Simulation summary

formula  space group  functional  result
Pt3LaAs  P4/nmm  DFT-r2SCAN  absorption of a small sphere in water (400 to 700 nm) 16 μm²/μm³; absorption of a small sphere in water (700 to 1350 nm) 5.3 μm²/μm³
Sr2Pd12P7  P-3  DFT-r2SCAN  calculated band gap 0.00 eV
Sc2Rh4GaSn  R-3m  DFT-r2SCAN  states at the Fermi level 0.71 per eV per atom
ZnCuRh2  C2/m  DFT-r2SCAN  reflectance (450 nm) 59 %; reflectance (550 nm) 66 %; reflectance (633 nm) 68 %; reflectance (650 nm) 69 %
CaCo2B2  I4/mmm  DFT-r2SCAN  reflectance (450 nm) 27 %; reflectance (550 nm) 40 %; reflectance (633 nm) 44 %; reflectance (650 nm) 44 %
In4Sc4Y5  I4/m  DFT-r2SCAN  absorption of a small sphere in water (400 to 700 nm) 24 μm²/μm³; absorption of a small sphere in water (700 to 1350 nm) 5.5 μm²/μm³
PtNbSe4  Cm  r2SCAN+rVV10  energy of formation -0.62 eV per atom
Bi12Pd4Ba  Im-3  r2SCAN+rVV10  energy of formation -0.29 eV per atom
Ir6RuCo  P4/mmm  DFT-r2SCAN  mean Bader charge (Co) 0.61 e; mean Bader charge (Ru) 0.41 e; mean Bader charge (Ir) -0.17 e
Rh4Al21  Cmce  DFT-r2SCAN  states at the Fermi level 0.22 per eV per atom
Ni6AlGe  P4/mmm  DFT-r2SCAN  magnetisation 0.17 T; spin polarisation at Fermi level -73 %
Sc3ZnN2  P63/mmc  DFT-r2SCAN  colour CIELAB (L*) 63; colour CIELAB (a*) 15; colour CIELAB (b*) 2; colour CIELAB (C*) 15